First-principles data

Compound; Case; Method; Remark; Sliding barrier per area ΔE/A [meV/Å^2]; Theoretical shear strength for interlayer slip [MPa]; 2D elastic stiffness constant C11 of the monolayer [N/m]; 2D elastic stiffness constant C12 of the monolayer [N/m]
a bilayer of BiTeCl (Cl-Bi-Te from the bottom) on BiTeCl (Te-Bi-Cl from the bottom) sliding from AbC AcB to AbC BaC stacking; sites lettered from the bottom, anions in capitals; r2SCAN+rVV10; not checked against measurements; 1.648; 349; 33.0; 8.3